Calculated properties

the aqueous oxidation of the Ge-H bond of Ge(SiH3)2(OH)-H (a cluster model of SiGe) by H2O2, 3 further explicit waters, etchant at 1 mol/L, multistep oxidation | ωB97M-V/SMD//B3LYP-D4 (remark: this method missed its lab check; probably too high, as this functional overestimates saddles with a long O-O bond) | electronic energy of the second transition state relative to the separated reactants (H-O forms, Ge-H breaks and O-O breaks) 107.8 kJ/mol
Sn–N bond-breaking step in wet etching of surface-oxidized tin nitride by aqueous HF with H3O⁺ (Sn(OH)3-NHSn(OH)3 cluster), explicit solvation by 3 extra waters, 1 molar etchant in preassociated form, bond from metal to entering group formed first | ωB97M-V/SMD//B3LYP-D4 (remark: this method missed its lab check; includes the metal's uptake of water; the metal may hold too few waters; forms with a further bridge, which can be much lower, were left out) | electronic energy of the second transition state relative to the separated reactants (Sn-N breaks and H transfer) -182.4 kJ/mol